Calculated properties

formula, symmetry, method, result
Pt₂Cu₂Ge, R3̄m, r2SCAN, elastic constant C11 314 GPa; elastic constant C12 171 GPa; elastic constant C13 146 GPa; elastic constant C33 224 GPa; elastic constant C44 58.0 GPa; elastic constant C14 -34.4 GPa
Sc₃PdPtIn₃, P6̄, r2SCAN, elastic constant C11 161 GPa; elastic constant C12 74.9 GPa; elastic constant C13 68.8 GPa; elastic constant C33 123 GPa; elastic constant C44 52.5 GPa
VMoGaC, P6̄m2, r2SCAN, elastic constant C11 343 GPa; elastic constant C12 95.0 GPa; elastic constant C13 145 GPa; elastic constant C33 313 GPa; elastic constant C44 151 GPa
La4SnSbTe2, P2/m, r2SCAN+rVV10, elastic constant C11 93.2 GPa; elastic constant C12 28.7 GPa; elastic constant C13 42.6 GPa; elastic constant C22 96.9 GPa; elastic constant C23 43.9 GPa; elastic constant C33 81.5 GPa
CoMoTeO6, P21212, r2SCAN+U+rVV10, elastic constant C44 18.7 GPa; elastic constant C55 25.7 GPa; elastic constant C66 53.0 GPa
RuZn₂Ga, P2₁/m, r2SCAN, elastic constant C44 62.6 GPa; elastic constant C55 44.1 GPa; elastic constant C66 74.1 GPa; elastic constant C15 46.1 GPa; elastic constant C25 -15.7 GPa; elastic constant C35 -11.1 GPa
C₂₀H₃₀MnN₁₆O₄S₂, P1̄, r2SCAN+rVV10, elastic constant C45 1.5 GPa; elastic constant C46 -0.2 GPa; elastic constant C56 -0.1 GPa
YScCu, Pnma, r2SCAN, elastic constant C11 92.1 GPa; elastic constant C12 44.6 GPa; elastic constant C13 59.4 GPa; elastic constant C22 113 GPa; elastic constant C23 44.9 GPa; elastic constant C33 101 GPa